DFT results

Crystal  System  Theory  Remark  Result
aqueous equilibrium [SiF4(OH)]⁻ + HF ⇌ [SiF5(H2O)]⁻  -  r²SCAN-D4/SMD//B3LYP-D4 with no outer waters  not checked against measurements, and ωB97M-V/SMD's mean absolute error on binding constants is 8.1 log units  log K value for the reaction at 25 °C 5.0
substitution step from [Ge(H₂PO₄)(OH)₃(H₂O)] + H₃PO₄ to [Ge(H₂PO₄)₂(OH)₂(H₂O)] + H₂O in water  ligand, in any protonation state: phosphate  ωB97M-V/SMD//B3LYP-D4 with no outer waters  not checked against measurements, and ωB97M-V/SMD's mean absolute error on binding constants is 8.1 log units  log K value for the reaction at 25 °C 0.7; standard reaction free energy ΔG° at 25 °C -4.2 kJ/mol
the aqueous equilibrium [Hf(OH)4(H2O)2] + NH2OH ⇌ [Hf(NH2O)(OH)3(H2O)2] + H2O  ligand, in any protonation state: hydroxylamine  r²SCAN-D4/SMD//B3LYP-D4 with 12 explicit outer waters  not checked against measurements, and ωB97M-V/SMD's mean absolute error on binding constants is 1.8 log units  log K value for the reaction at 25 °C 6.1
[ReO₃(OH)(H₂O)](aq) + HF ⇌ [ReO₃F(H₂O)₂](aq)  -  ωB97M-V/C-PCM//B3LYP-D4 with no outer waters  not checked against measurements, and ωB97M-V/SMD's mean absolute error on binding constants is 8.1 log units  log K value for the reaction at 25 °C 3.1
formation of [Ta(C₂H₃O₂)₂(OH)₃] from [Ta(C₂H₃O₂)(OH)₄(H₂O)] and C₂H₄O₂ in aqueous solution with release of 2 H₂O  ligand, in any protonation state: acetate  ωB97M-V/SMD//B3LYP-D4 with 12 explicit outer waters plus a DLPNO-CCSD(T) correction found without them  not checked against measurements, and ωB97M-V/SMD's mean absolute error on binding constants is 1.8 log units  log K value for the reaction at 25 °C 0.8
ligand exchange reaction [SnCl(OH)₅]²⁻ + Cl⁻ + H⁺ → [SnCl₂(OH)₄]²⁻ + H₂O in water  -  LC-ωPBE-D3(BJ)/SMD//B3LYP-D4 with no outer waters and a literature proton hydration energy  not checked against measurements, and ωB97M-V/SMD's mean absolute error on binding constants is 8.1 log units  log K value for the reaction at 25 °C 15.1
substitution step from [Ge(HO₂)(OH)₃(H₂O)] + H₂O₂ to [Ge(HO₂)₂(OH)₂(H₂O)] + H₂O in water  ligand, in any protonation state: peroxide  ωB97M-V/SMD//B3LYP-D4 with no outer waters  not checked against measurements, and ωB97M-V/SMD's mean absolute error on binding constants is 8.1 log units  log K value for the reaction at 25 °C -3.3; standard reaction free energy ΔG° at 25 °C 18.6 kJ/mol
the aqueous equilibrium [NbO(OH)4(H2O)]⁻ + Cl⁻ + H⁺ ⇌ [NbOCl(OH)3(H2O)]⁻ + H2O  -  r²SCAN-D4/SMD//B3LYP-D4 with 12 explicit outer waters  not checked against measurements, and ωB97M-V/SMD's mean absolute error on binding constants is 1.8 log units  log K value for the reaction at 25 °C 1.8
association equilibrium [MoO₄]²⁻ + C₃H₄O₄ ⇄ [MoO₃(C₃H₂O₄)(H₂O)]²⁻ in aqueous medium  ligand, in any protonation state: malonate  ωB97M-V/SMD//B3LYP-D4 with no outer waters  not checked against measurements, and ωB97M-V/SMD's mean absolute error on binding constants is 8.1 log units  log K value for the reaction at 25 °C 4.9; standard reaction free energy ΔG° at 25 °C -27.8 kJ/mol
aqueous equilibrium [WO3(OH)]⁻ + H3PO4 + H2O ⇌ [WO2(HPO4)(OH)(H2O)2]⁻  ligand, in any protonation state: phosphate  PBE0-D3(BJ)/SMD//B3LYP-D4 with no outer waters  not checked against measurements, and ωB97M-V/SMD's mean absolute error on binding constants is 8.1 log units  log K value for the reaction at 25 °C 3.2
formation of [BF₄]⁻ and H₂O from [BF₃(OH)]⁻ and HF in aqueous media  -  PBE0-D3(BJ)/SMD//B3LYP-D4 with 12 explicit outer waters  not checked against measurements, and ωB97M-V/SMD's mean absolute error on binding constants is 1.8 log units  log K value for the reaction at 25 °C 2.9
substitution step from [MoO₂(OH)₂(H₂O)] + C₂H₅NO₂ to [MoO₂(C₂H₄NO₂)(OH)(H₂O)] + H₂O in water  ligand, in any protonation state: acetohydroxamate  PBE0-D3(BJ)/SMD//B3LYP-D4 with no outer waters  not checked against measurements, and ωB97M-V/SMD's mean absolute error on binding constants is 8.1 log units  log K value for the reaction at 25 °C 6.1